DFT results

Q: What does SevenNet-l3i5 (machine-learned potential) give for a NiPtCo(11$\bar{2}$0) slab in #156 (4.0 Å slab)?
A: The surface energy is 2.1 J/m2.

Task: estimate the r²SCAN result for the (100) surface of D022 TaAl3 in I4/mmm (7.7 Å film).
Answer: surface energy 2.2 J/m2

Task: estimate the GGA-PBE result for a r-Al$_2$Ti(0 0 1) slab (12.1 Å slab) (remark: doubtful: it includes the strain energy of another functional's geometry).
Answer: surface energy 1.6 J/m2

Q: What does PET-OMAD-S (machine-learned potential) give for the (11-20) surface of Ga3AlSb4 in P3m1 (6.5 Å film)?
A: The surface energy is 0.5 J/m2.

Task: estimate the r²SCAN result for a TaVC$_2$(1 1 0) slab in #123 (8.7 Å slab).
Answer: surface energy 1.5 J/m2

Q: What does r2SCAN+rVV10 give for the (11-20) surface of GaAlNAs in R3m (5.3 Å film) (remark: doubtful: it includes the strain energy of another functional's geometry)?
A: The surface energy is 0.7 J/m2.

Task: estimate the GGA-PBEsol result for the (110) surface of LiMg2Ga in Fm-3m (9.2 Å film) (remark: doubtful: it includes the strain energy of another functional's geometry).
Answer: surface energy 0.7 J/m2

Task: estimate the SCAN result for the (100) surface of GaPO4 in I-4 (9.9 Å film) (remark: doubtful: it includes the strain energy of another functional's geometry).
Answer: surface energy 1.0 J/m2

Q: What does GGA-PBEsol give for an IrMn$_3$(0001) slab in #194 (8.0 Å slab) (remark: doubtful)?
A: The surface energy is 3.1 J/m2.

Task: estimate the GGA-PBE result for a Cu$_2$PdPt(0 1 0) slab in #12 (6.8 Å slab).
Answer: surface energy 1.7 J/m2

Task: estimate the GGA-PBEsol result for the (110) surface of L10 PdNi in P4/mmm (11.3 Å film).
Answer: surface energy 2.1 J/m2

Q: What does r2SCAN+D3(BJ) give for a ZrHfCN(1 0 0) slab in #31 (6.4 Å slab) (remark: doubtful: it includes the strain energy of another functional's geometry)?
A: The surface energy is 3.2 J/m2.

Task: estimate the r²SCAN result for a SnTiS$_4$(1 1 0) slab in #74 (7.6 Å slab) (remark: doubtful: it includes the strain energy of another functional's geometry).
Answer: surface energy 0.4 J/m2

Task: estimate the rigid-ion Morse (force field) result for a Co$_3$MgO$_4$(1 0 0) slab in #12 (14.3 Å slab) (remark: not the ground state).
Answer: surface energy 2.5 J/m2

Task: estimate the GGA-PBE result for the (0 0 1) surface of clausthalite (PbSe) (9.3 Å slab) (remark: doubtful: it includes the strain energy of another functional's geometry).
Answer: surface energy 0.2 J/m2

Q: What does GGA-PBEsol give for a SnIn(1 0 0) slab in #12 (10.8 Å slab)?
A: The surface energy is 0.4 J/m2.

Q: What does PET-OMat-S+D3(BJ) (machine-learned potential) give for an InN(10$\bar{1}$0) slab (12.4 Å slab)?
A: The surface energy is 1.5 J/m2.

Q: What does MACE-MPA-0 (machine-learned potential) give for an Au$_2$Ti(1 1 0) slab in #139 (12.1 Å slab)?
A: The surface energy is 1.1 J/m2.

Task: estimate the PET-OMat-S (machine-learned potential) result for a TiS(11$\bar{2}$0) slab in #187 (9.7 Å slab).
Answer: surface energy 1.4 J/m2

Q: What does GGA-PBEsol give for an ordered Sn$_{0.5}$Si$_{0.5}$O$_2$(1 1 0) slab in #20 (15.4 Å slab)?
A: The surface energy is 0.5 J/m2.

Task: estimate the MACE-MPA-0 (machine-learned potential) result for an Al$_2$CuNi(1 1 0) slab in #123 (8.2 Å slab).
Answer: surface energy 1.2 J/m2

Task: estimate the EAM (force field) result for an AgAu$_4$(10$\bar{1}$1) slab in #166 (5.0 Å slab).
Answer: surface energy 1.0 J/m2

Task: estimate the GGA-PBE result for a PtHfSi$_2$(1 0 0) slab in #31 (4.1 Å slab).
Answer: surface energy 1.2 J/m2

Task: estimate the revPBE result for a beta-SbO$_2$(0 0 1) slab (9.1 Å slab) (remark: doubtful: it includes the strain energy of another functional's geometry).
Answer: surface energy 1.0 J/m2

Q: What does GGA-PBE give for an AlIn$_2$P$_3$(11$\bar{2}$0) slab in #156 (4.1 Å slab)?
A: The surface energy is 0.5 J/m2.

Q: What does GGA-PBEsol give for an ordered Ta$_{0.5}$Nb$_{0.5}$C(1 1 0) slab in #123 (4.4 Å slab)?
A: The surface energy is 1.9 J/m2.

Task: estimate the r2SCAN+rVV10 result for the (100) surface of Cu2As in P4/nmm (3.7 Å film) (remark: doubtful: it includes the strain energy of another functional's geometry).
Answer: surface energy 1.0 J/m2

Q: What does r²SCAN give for an ordered In$_{0.4}$Ga$_{0.2}$Al$_{0.4}$As(11$\bar{2}$0) slab in #160 (8.3 Å slab)?
A: The surface energy is 0.6 J/m2.

Q: What does GGA-PBE give for a CuAl(10$\bar{1}$0) slab in #166 (5.6 Å slab)?
A: The surface energy is 1.0 J/m2.

Q: What does LDA give for an ordered chalcopyrite SnZnP$_2$(1 1 0) slab (5.9 Å slab)?
A: The surface energy is 0.9 J/m2.

Q: What does GGA-PBEsol give for the (100) surface of θ-Al2O3 in C2/m (11.5 Å film)?
A: The surface energy is 0.7 J/m2.
Experimentally, Al2O3 (phase not stated) has a mean surface energy of 0.905 J/m² (face).

Q: What does GGA-PBEsol give for the (001) surface of rock-salt ScSb in Fm-3m (11.5 Å film) (remark: doubtful: it includes the strain energy of another functional's geometry)?
A: The surface energy is 0.6 J/m2.